Task: estimate the r2SCAN+D3(BJ) result for a neutral Lu vacancy in LuPO4 [I41/a] (24-atom cell).
Answer: net spin magnetisation per cell 3 μ_B and largest atomic spin magnetic moment 0.360 μ_B